Crystal & Space group & System & Theory & Remark & Result \\
\hline
ZnInGaO4 (IGZO) & R3m & cobalt-for-gallium substitution, ordered model, neutral, 2 unpaired electrons, 1e20 defects/cm³ & r²SCAN + T-matrix and Boltzmann transport & this method missed its lab check; leaves out scattering by the defect's spin or reorientation; the real, disordered material conducts heat much less well & mean phonon-defect scattering rate from the force-constant change alone (0.5 THz) 0.0018 ns⁻¹; mean phonon-defect scattering rate from the force-constant change alone (1 THz) 0.024 ns⁻¹; mean phonon-defect scattering rate from the force-constant change alone (1.5 THz) 0.11 ns⁻¹; mean phonon-defect scattering rate from the force-constant change alone (2 THz) 0.38 ns⁻¹; mean phonon-defect scattering rate from the force-constant change alone (3 THz) 15 ns⁻¹; mean phonon-defect scattering rate from the force-constant change alone (4 THz) 7.3 ns⁻¹ \\
α-Al2O3 & R-3c & K on Al's site, charge -2, K relaxed off the site, no free-carrier scattering, 1e20 defects/cm³ & HSE06 (partly with r²SCAN force constants) + T-matrix and Boltzmann transport & the same calculation in r2SCAN missed its lab check on dopants that give free carriers; the defect's scattering is probably a little low & mean phonon-defect scattering rate from the force-constant change alone (2 THz) 1.1 ns⁻¹; mean phonon-defect scattering rate from the force-constant change alone (3 THz) 5.7 ns⁻¹; mean phonon-defect scattering rate from the force-constant change alone (4 THz) 23 ns⁻¹; mean phonon-defect scattering rate from the force-constant change alone (6 THz) 170 ns⁻¹; mean phonon-defect scattering rate from the force-constant change alone (8 THz) 180 ns⁻¹; mean phonon-defect scattering rate from the force-constant change alone (12 THz) 230 ns⁻¹ \\
wurtzite aluminium nitride & - & lithium-for-aluminum substitution, charge -2, no free-carrier scattering, 1e20 defects/cm³ & HSE06 (partly with r²SCAN force constants) + T-matrix and Boltzmann transport & the same calculation in r2SCAN missed its lab check on dopants that give free carriers; the defect's scattering is probably a little low & mean phonon-defect scattering rate from the force-constant change alone (2 THz) 0.27 ns⁻¹; mean phonon-defect scattering rate from the force-constant change alone (3 THz) 1.5 ns⁻¹; mean phonon-defect scattering rate from the force-constant change alone (4 THz) 5.3 ns⁻¹; mean phonon-defect scattering rate from the force-constant change alone (6 THz) 110 ns⁻¹; mean phonon-defect scattering rate from the force-constant change alone (8 THz) 130 ns⁻¹; mean phonon-defect scattering rate from the force-constant change alone (12 THz) 150 ns⁻¹ \\
AlSb & F-43m & N on Sb's site, neutral, 1e20 defects/cm³ & PBEsol (partly with r²SCAN force constants) + T-matrix and Boltzmann transport & the same calculation in r2SCAN missed its lab check & mean phonon-defect scattering rate from the force-constant change alone (0.5 THz) 0.016 ns⁻¹; mean phonon-defect scattering rate from the force-constant change alone (1 THz) 0.89 ns⁻¹; mean phonon-defect scattering rate from the force-constant change alone (1.5 THz) 16 ns⁻¹; mean phonon-defect scattering rate from the force-constant change alone (2 THz) 100 ns⁻¹; mean phonon-defect scattering rate from the force-constant change alone (3 THz) 140 ns⁻¹ \\